When Zr10In3Bi3 (#189) is calculated with r2SCAN, the permittivity at 633 nm (ε1) is 3.4 and the permittivity at 633 nm (ε2) is 21.
We ran r2SCAN on SrAg3F12 (#167) and found that its resistivity times mean free path along worst axis is 296 ×10⁻¹⁶ Ω m² and its spin polarisation of current is -100 %.
We ran r2SCAN+rVV10 on KNaCa2Bi2 (P4mm) and found that its energy above hull is 74 meV/atom, its cohesive energy is 2.71 eV/atom, its density is 4.07 g/cm³ and its formation energy with spin-orbit coupling is -0.766 eV/atom.
We ran r2SCAN+rVV10 on SrLa3Bi4 (#13) and found that its band centre from the Fermi level (filled shells, Bi 6p) is -1.14 eV.
We ran r2SCAN on Sc5Ni4Si6 (#71) and found that its electrons per atom (filled shells, Sc 3d) is 2.0, its band centre from the Fermi level (filled shells, Sc 3d) is -2.23 eV, its electrons per atom (filled shells, Ni 3d) is 8.9, its band centre from the Fermi level (filled shells, Ni 3d) is -2.37 eV, its electrons per atom (filled shells, Si 3p) is 3.2 and its band centre from the Fermi level (filled shells, Si 3p) is -3.40 eV.
We ran r2SCAN+rVV10 on SrIn2P2 (#194) and found that its gap slope with pressure is 98.3 meV/GPa, its computed gap slope with log volume is -5.81 eV, its computed least direct gap slope with log volume is -5.81 eV and its hydrostatic bulk modulus is 59.1 GPa.
When La3RhPd2In3 (P-62m) is calculated with r2SCAN, the electrons per atom (filled shells, Pd 4d) is 9.2, the band centre from the Fermi level (filled shells, Pd 4d) is -3.29 eV, the electrons per atom (filled shells, In 5s) is 1.1, the band centre from the Fermi level (filled shells, In 5s) is -5.61 eV, the electrons per atom (filled shells, In 5p) is 2.0 and the band centre from the Fermi level (filled shells, In 5p) is -2.17 eV.
We ran r2SCAN on BaAu12 (#139) and found that its volume is 19.8 Å³ per atom.